We ran LAK on r²SCAN geometries on an O atom (of a hydroxyl; neighbours Ga at 1.88 Å (which has 3 O), Ga at 1.96 Å (5 O); H at 0.987 Å; 0.99 Å from the defect) at interstitial H (charge -1; as a hydroxyl; nearest metals Zn at 2.4 Å, Ga at 2.5 Å, Ga at 2.5 Å, Ga at 2.6 Å and Zn at 3.3 Å) in amorphous 2:1:3 indium-gallium-zinc oxide (remark: such values missed their lab check; a learned potential made the glass; metals trap two of the electrons, and in HSE06 such forms are almost never as stable as charge +1; includes a lasting rearrangement of the glass) and found that its nuclear quadrupole coupling constant C_Q of ¹⁷O is 6.77 MHz and its asymmetry parameter η of the electric field gradient tensor is 0.57.
We ran HSE06 on r²SCAN geometries on an O atom (bonded to 3 In and 1 Ga; 3.95 Å from the defect) at interstitial H (charge +1; as a hydroxyl; nearest metals Ga at 2.2 Å, In at 2.6 Å, In at 2.6 Å, In at 2.7 Å and In at 2.7 Å) in amorphous In-Ga oxide (In:Ga = 3:1) (remark: such values missed their lab check; a learned potential made the glass) and found that its nuclear quadrupole coupling constant C_Q of ¹⁷O is 2.51 MHz.
When the etch step HBr(g) → Br (on 1 Hf) + H (on 1 O), with the surface's Hf-F and Hf-F formed, and O-Hf and Hf-F parted (HBr splitting its H-Br bond, starting over Hf and O) on surface-fluorinated monoclinic HfO₂(-111) (F coverage: 18.3 atoms/nm²) (1.31 nm² supercell) is calculated with r²SCAN+rVV10 (remark: not checked against measurements; a higher saddle may lie on the way; the saddle covers only a later part of the step; the saddle covers only part of the step; the surface is metastable, as it has a lower form), the barrier height for the reverse reaction is 0.05 eV.
When an O atom (bonded to 1 In, 1 Ga and 2 Zn; 3.45 Å from the defect) at an O vacancy with one H 2.3 Å away (charge -1; as H on metal; the missing O was bonded to 3 In and 1 Ga; the metals nearest to the vacant site are Ga at 1.8 Å, In at 2.1 Å, In at 2.3 Å, In at 2.7 Å and Zn at 3.0 Å) in amorphous In-Ga-Zn oxide (In:Ga:Zn = 3:1:2) is calculated with HSE06 on r²SCAN geometries (remark: such values missed their lab check; a learned potential made the glass; the structure isn't a minimum in HSE06; it may ionize in a larger cell; metals trap two of the electrons, and in HSE06 such forms are almost never as stable as charge +1), the nuclear quadrupole coupling constant C_Q of ¹⁷O is -2.45 MHz.
When polar orthorhombic HfO₂ (space group Pca2_1) with 3.12% of the cations replaced by Si and 3.12% by Ti (σ = 0, Hf₃₀SiTiO₆₄ SQS (one configuration), homogeneous P reversal through P4_2/nmc) is calculated with DFT-PBEsol (remark: not checked against measurements; the tetragonal structure is distorted), the polarization switching barrier is 49.8 meV per formula unit, the ΔE(reversed − initial), same dopant site occupancy is 5.5 meV per formula unit and the c-axis spontaneous polarization, half the polarization change on switching is 50.1 μC cm⁻².
We ran harmonic transition-state theory on rev-vdW-DF2 on the reaction Ni(CH2CHCH2)(Cp)* → Ni(cyclo[CCHCHCHCH])(CH2CHCH2)* + H* on Ni/Si-terminated NiSi(111) precovered with 2.6 Si per nm² (supercell area of 1.16 nm²) (remark: this method missed its lab check on clean surfaces' barriers; may be too fast, as any rise to the separated fragments isn't counted) and found that its log₁₀ of the forward rate constant kf (s⁻¹) at 200 °C is -0.5, its log₁₀ of the forward rate constant kf (s⁻¹) at 300 °C is 1.9, its log₁₀ of the forward rate constant kf (s⁻¹) at 400 °C is 3.5 and its log10 of the reaction probability per gas-surface collision at 300 °C is -0.5.
When the ligand transfer F* + MoO2Cl2 → Cl* + MoO2FCl, which hands Cl to a top La atom (originally bonded to 9 F) on LaF₃(0001) surface (1.33 nm² supercell) is calculated with RPBE//r²SCAN+rVV10 (remark: not checked against measurements; other bonds change too), the reaction energy from the separated reactants to the separated products is 0.07 eV, the reaction energy before product desorption, relative to the separated reactants is 0.09 eV and the product desorption energy is -0.02 eV.
We ran DFT-HSE06 on F on N's site next to Sc on Ga's site in wurtzite GaN (P63mc) (in its lowest form at each charge) (remark: not checked against measurements) and found that its defect level E(+2/0) − Ev, hydrostatic strain with ΔV/V₀ = -1.5% is 2.582 eV, its defect level E(+2/0) − Ev, hydrostatic strain with ΔV/V₀ = +1.5% is 2.605 eV, its (+2/0) charge transition level above the VBM at -2% biaxial strain in the (001) plane is 2.365 eV, its CTL (+2/0) from the valence band edge at -1% strain, [100] uniaxial loading, most favourable orientation is 2.512 eV and its CTL (+2/0) from the valence band edge at +1% strain, [100] uniaxial loading, most favourable orientation is 2.584 eV.
We ran r²SCAN on r²SCAN+rVV10 geometries on a free-standing (101) slab of polar orthorhombic (Pca21) ZrO₂ with 5 cation layers (polar axis along c, clean surfaces) (remark: not checked against measurements) and found that its energy of the parent bulk crystal relative to the bulk monoclinic (P21/c) phase is 50.0 meV per cation.
When an O vacancy holding one H in amorphous In-La oxide (In:La = 5:1) is calculated with HISS (remark: a learned potential made the glass; not checked against measurements; some of its traps are shallow in r2SCAN, and may ionise in a larger cell), the std. dev. of the charge-state transition level ε(+1/-1) over sites is 0.43 eV and the σ of ε(+1/-1) over sites, after any downhill hop at each charge is 0.33 eV.
We ran DFT-r2SCAN on an O atom (bonded to 3 In; 3.54 Å from the defect) at an O vacancy (charge +2; the missing O was bonded to 1 In and 2 Ga; nearest metals Ga at 1.8 Å, In at 2.1 Å, Ga at 2.6 Å, Ga at 3.2 Å and In at 3.3 Å) in amorphous In-Ga oxide (In:Ga = 1:2) (remark: such values missed their lab check; a learned potential made the glass; includes a lasting rearrangement of the glass) and found that its nuclear quadrupole coupling constant C_Q of ¹⁷O is 4.75 MHz and its asymmetry parameter η of the electric field gradient tensor is 0.75.
When the short-circuited Rh/o-Hf₀.₅Zr₀.₅O₂/Rh heterostructure (polar Pca2_1 phase, all layers (111)-oriented) (6 cation planes thick, ordered alloy, fcc Rh strained to fit the film, abrupt single-domain model, polarization counted from cubic fluorite, with 1 O added for each outermost cation at its top interface, polarized away from the top interface) is calculated with r²SCAN+rVV10 (remark: not checked against measurements), the normal component of the electric field within the film (negative if directed against the polarisation) is -4.5 MV/cm.